Within r2SCAN+SOC, MnPt₆In [#225] is found to have a Mn orbital moment for magnetization along the c axis of 0.033 μB and a mL(Mn) with spins along the a direction of 0.034 μB.